Calculated properties

1. unsupported 6-cation-layer (010) slab cleaved from ferroelectric o-Hf$_{0.5}$Zr$_{0.5}$O$_2$ (Pca21), c-axis polarization, alternating hafnium and zirconium planes, NH$_3$ uptake of 1 per 27 Å² per side: r2SCAN on r2SCAN+rVV10 geometries (remark: not checked against measurements; sensitive to the arrangement of H) absolute vacuum-level difference between the two surfaces 0.00 eV
2. isolated slab with 3 metal-atom layers built from bulk P42/nmc HfO$_2$ in the (101) orientation, reference cell for hkl: 3.6 × 3.6 × 5.2 Å, adsorbate loading per face: 4 H$_2$O per 45 Å²: PBEsol on r2SCAN+rVV10 geometries (remark: not checked against measurements; it may have no barrier to the lower form; sensitive to the arrangement of H; only metastable) absolute vacuum-level difference between the two surfaces 0.00 eV
3. isolated slab with 5 metal-atom layers built from bulk P42/nmc ZrO$_2$ in the (101) orientation, reference cell for hkl: 3.6 × 3.6 × 5.2 Å, adsorbate loading per face: 5 H$_2$O per 45 Å²: LDA on r2SCAN+rVV10 geometries (remark: not checked against measurements; some molecules are loosely bound and turn easily; sensitive to the arrangement of H) absolute vacuum-level difference between the two surfaces 1.24 eV